DFT results

* Nb3MoS5Se3 (P3m1): HSE06+D3(BJ) mean atomic volume 18.7 Å³/atom
* Zr3FeZn2 (P4/mmm): r2SCAN+rVV10 mean atomic volume 17.6 Å³/atom
* RuCd2 (I4/mcm): r2SCAN+D3(BJ) formation energy from the elements 0.27 eV per atom
* trigonal HfSeTe (P3m1, No. 156): r2SCAN+rVV10 lowest ω_opt(Γ) (< 0 if imaginary) 91.39 cm-1
* cubic LaSeCl (F-43m, No. 216): G0W0+BSE (remark: doubtful) median energy of optical transitions 5.851 eV
* monoclinic Mo2TeSe3 (C2/m, No. 12): rVV10 (remark: doubtful) conduction-band effective mass 0.69 mₑ
* cubic CrMn2Ga intermetallic (Fm-3m, No. 225): r2SCAN-L (remark: doubtful) net magnetic moment μ 0.96 μB per atom
* ReIn (P6/mmm), on the lattice of MnIn: r2SCAN average distance from each atom to its closest neighbor 2.820 angstrom, average Re-site bond length (10 nearest neighbors) 2.823 angstrom